First-principles data

We ran r2SCAN on Pb2IrO4 (P4/mmm) (lattice fixed to that of Ba2IrO4) and found that its mean nearest-neighbor separation is 2.176 Å and its mean bond length between the Pb site and its 8 nearest neighbours is 2.821 Å.
When Mo2GaC (P-6m2) (+2.25% shear strain between [1-100] and [11-20]) is calculated with r2SCAN, the mean nearest-neighbor separation is 2.313 Å, the shortest bond length from Mo to its first coordination sphere is 2.168 Å and the longest Mo–X distance (X = first-shell neighbor) is 2.175 Å.
When ScInS2 (P63/mmc) ((10-10)-plane biaxial strain: +1%, cell clamped out of plane) is calculated with HSE06, the mean nearest-neighbor separation is 2.740 Å, the shortest bond length from In to its first coordination sphere is 3.179 Å and the longest In–X distance (X = first-shell neighbor) is 3.197 Å.
We ran HSE06 on SrMg2O3 (Immm) (on the lattice of BaMg2O3) and found that its mean nearest-neighbor separation is 2.160 Å and its mean bond length between the Sr site and its 8 nearest neighbours is 2.792 Å.
When Mo2RhNi (Pmmn) ((001)-plane biaxial strain: +2.25%, cell clamped out of plane) is calculated with r2SCAN, the mean nearest-neighbor separation is 2.656 Å, the shortest bond length from Rh to its first coordination sphere is 2.702 Å and the longest Rh–X distance (X = first-shell neighbor) is 2.827 Å.
When Ba2Hf13O22 (Cmce) (lattice fixed to that of Ba2Ti13O22) is calculated with r2SCAN, the mean nearest-neighbor separation is 2.044 Å and the mean bond length between the Hf site and its 6 nearest neighbours is 2.081 Å.
We ran r2SCAN on Hf3RuC2N2 (R-3m) (lattice fixed to that of Hf3TaC2N2) and found that its mean nearest-neighbor separation is 2.230 Å and its mean bond length between the Ru site and its 6 nearest neighbours is 2.196 Å.
We ran r2SCAN on Ti10B5CSi4 (Pm) (+1% uniaxial strain along [100], other dimensions held) and found that its mean nearest-neighbor separation is 2.282 Å, its shortest bond length from C to its first coordination sphere is 2.107 Å and its longest C–X distance (X = first-shell neighbor) is 2.238 Å.
When Sc3IrZn2 (I4/mmm) ((001)-plane biaxial strain: +2%, cell clamped out of plane) is calculated with r2SCAN, the mean nearest-neighbor separation is 2.851 Å, the shortest bond length from Ir to its first coordination sphere is 2.829 Å and the longest Ir–X distance (X = first-shell neighbor) is 2.893 Å.
We ran r2SCAN on Zr6NiSn2 (P-62m) (lattice fixed to that of Zr6NiGa2) and found that its mean nearest-neighbor separation is 2.771 Å and its mean bond length between the Sn site and its 9 nearest neighbours is 2.956 Å.
When Cs2RbTl3I6 (C2/m) (-3.6% biaxial strain in the (001) plane, other dimensions held) is calculated with HSE06, the mean nearest-neighbor separation is 3.546 Å, the shortest bond length from Cs to its first coordination sphere is 3.742 Å and the longest Cs–X distance (X = first-shell neighbor) is 3.753 Å.
When ZnBi2O6 (Pnnm) (lattice fixed to that of NiBi2O6) is calculated with r2SCAN, the mean nearest-neighbor separation is 2.052 Å and the mean bond length between the Zn site and its 6 nearest neighbours is 2.051 Å.
When ZrHf3Si3Ge (Pm) (on the lattice of ZrTi3Si3Ge) is calculated with r2SCAN, the mean nearest-neighbor separation is 2.505 Å and the mean bond length between the Hf site and its 7 nearest neighbours is 2.690 Å.
When NaSnSb (P63mc) (on the lattice of NaGeSb) is calculated with r2SCAN, the mean nearest-neighbor separation is 2.921 Å and the mean bond length between the Sn site and its 3 nearest neighbours is 2.803 Å.
We ran HSE06 on SrZrTi2O7 (C2) (lattice fixed to that of CaZrTi2O7) and found that its mean nearest-neighbor separation is 1.872 Å and its mean bond length between the Sr site and its 6 nearest neighbours is 2.409 Å.
We ran HSE06 on Ca4Ti3O10 (I4/mmm) (on the lattice of Ca4Zr3O10) and found that its mean nearest-neighbor separation is 2.132 Å and its mean bond length between the Ti site and its 6 nearest neighbours is 2.025 Å.
When ZrTi3Si3Ge (Pm) ([100], [010] shear strain component = +5.4%) is calculated with r2SCAN, the mean nearest-neighbor separation is 2.499 Å, the shortest bond length from Si to its first coordination sphere is 2.364 Å and the longest Si–X distance (X = first-shell neighbor) is 2.918 Å.
When TiGeO4 (I-4) is calculated with HSE06 (remark: doubtful: two programs disagree under PBEsol), the mean nearest-neighbor separation is 1.742 Å and the lattice parameter along the a axis is 5.635 Å.
We ran r2SCAN on Sc2Zn (I4/mmm) (lattice fixed to that of Sc2Ag) and found that its mean nearest-neighbor separation is 2.915 Å and its mean bond length between the Zn site and its 12 nearest neighbours is 3.050 Å.
When Ni6AgAuZn4 (I4/mmm) (lattice fixed to that of Pd6AgAuZn4) is calculated with r2SCAN, the mean nearest-neighbor separation is 2.624 Å and the Ni-site bond distance averaged over the first neighbor shell is 2.804 Å.
We ran r2SCAN on Ag2ZnSiO4 (Pc) ((010)-plane biaxial strain: +1.5%, cell clamped out of plane) and found that its mean nearest-neighbor separation is 1.866 Å, its shortest bond length from Ag to its first coordination sphere is 2.354 Å and its longest Ag–X distance (X = first-shell neighbor) is 2.545 Å.
We ran PBEsol on CrPSiO (Pmc21) (spin spiral with a rotation angle of 90°) and found that its mean nearest-neighbor separation is 1.977 Å.
When C6H8Cl6Cu2N4 (P-1) ((001)-plane biaxial strain: -2.4%, cell clamped out of plane) is calculated with r2SCAN+D3(BJ) (remark: not the ground state), the mean nearest-neighbor separation is 1.418 Å, the shortest bond length from Cl to its first coordination sphere is 1.990 Å and the longest Cl–X distance (X = first-shell neighbor) is 2.637 Å.
We ran HSE06 on In4Al2P3Sb2As (R3) ((10-10)-plane biaxial strain: -2.25%, cell clamped out of plane) and found that its mean nearest-neighbor separation is 2.507 Å, its shortest bond length from Sb to its first coordination sphere is 2.605 Å and its longest Sb–X distance (X = first-shell neighbor) is 2.722 Å.
We ran r2SCAN on LaTiAgN (Cmcm) (on the lattice of LaZrAgN) and found that its mean nearest-neighbor separation is 2.436 Å and its mean bond length between the Ti site and its 4 nearest neighbours is 2.205 Å.
We ran r2SCAN on ZnBi2 (P-3m1) (+3.6% shear strain between [1-100] and [0001]) and found that its mean nearest-neighbor separation is 2.792 Å, its shortest bond length from Bi to its first coordination sphere is 2.792 Å and its longest Bi–X distance (X = first-shell neighbor) is 3.096 Å.
We ran r2SCAN+D3(BJ) on C26H12Br4GaS14 (P21/m) ((001)-plane biaxial strain: +1.6%, cell clamped out of plane) and found that its mean nearest-neighbor separation is 1.425 Å, its shortest bond length from Br to its first coordination sphere is 2.334 Å and its longest Br–X distance (X = first-shell neighbor) is 2.346 Å.
When HgB2GeO6 (R-3) ((11-20)-plane biaxial strain: -2.25%, cell clamped out of plane) is calculated with r2SCAN, the mean nearest-neighbor separation is 1.512 Å, the shortest bond length from O to its first coordination sphere is 1.366 Å and the longest O–X distance (X = first-shell neighbor) is 1.370 Å.
We ran PBEsol on hafnium silicate (HfSiO4) (Cmmm) (lattice fixed to that of TiSiO4) and found that its mean nearest-neighbor separation is 1.786 Å and its mean bond length between the Hf site and its 6 nearest neighbours is 1.989 Å.
When TaNbAs2 (Pc) (on the lattice of TaNbP2) is calculated with r2SCAN, the mean nearest-neighbor separation is 2.535 Å and the mean bond length between the As site and its 6 nearest neighbours is 2.537 Å.
When Cr6InP (Pm-3) is calculated with r2SCAN (remark: doubtful), the mean nearest-neighbor separation is 2.137 Å and the mean bond length between the In site and its 12 nearest neighbours is 2.658 Å.
When Ti2V2CN3 (Cmmm) ([001] axis strained by +3.6%, remaining dimensions unchanged) is calculated with r2SCAN, the mean nearest-neighbor separation is 2.068 Å, the shortest bond length from Ti to its first coordination sphere is 2.076 Å and the longest Ti–X distance (X = first-shell neighbor) is 2.134 Å.